Compound & Symmetry & System & Method & Remark & Result \\
\hline
body-centered tetragonal NbO₂ & No. 88 & -0.5% biaxial strain in the (001) plane & hybrid DFT (HSE06) & - & wavenumber of the lowest-lying optical phonon at the Brillouin zone centre (negative if imaginary) 74.43 1/cm \\
V-Cr-Mo compound V₄CrMo & No. 65 & - & DFT (PBEsol) & - & DOS within ~0.2 eV of E_F 1.141 states/eV per atom; polycrystalline shear modulus in the Voigt-Reuss-Hill approximation 60.64 GPa; Young's modulus E in the Hill approximation 166.8 GPa; ν_VRH 0.375; isotropic aggregate V_P 6.368 km/s; isotropic aggregate V_S 2.845 km/s \\
strontium cadmium tin germanide (Sr₃Cd₂SnGe) & No. 44 & - & DFT (r2SCAN) & - & atomic volume 32 Å^3/atom \\
Ni-Rh-Pd-Ga compound NiRhPdGa & No. 216 & -1% biaxial strain in the (001) plane & DFT-LDA & - & DOS within ~0.2 eV of E_F 1.201 states/eV per atom; average band velocity magnitude at E_F 1.642 10⁵ m/s; DOS spin polarization near E_F -47.47 %; max. atomic spin moment m_s 0.443 μ_B; total energy per atom referenced to zero strain 0.799 meV per atom; average in-plane stress (σ_xx + σ_yy)/2 (tensile > 0) -0.860 GPa \\
ordered Ti₃Al₀.₅In₀.₅N & No. 123 & - & DFT (r2SCAN) & - & reflectance (589 nm) 52.77 %; refractive index at a wavelength of 589 nm 4.321; 589 nm extinction coefficient 2.878; refractive index at a wavelength of 193 nm 1.500; 193 nm extinction coefficient 2.465 \\
cobalt silicide (Co₅Si) & No. 164 & - & MACE-MPA-0 (machine-learned potential) & without LO-TO splitting & highest optical phonon frequency at Γ 305 1/cm \\
Na₂GeMoN₄ & No. 82 & - & DFT (PBEsol) & - & bulk modulus B_0 76 GPa \\
cesium aluminum selenide (CsAlSe₂) & No. 71 & at 8 GPa & hybrid DFT (HSE06) & - & lattice parameter along the a axis 5.745 Å; b 6.941 Å; unit-cell parameter c 10.49 Å; density 5.047 g/cc; average nearest-neighbor distance 2.579 Å \\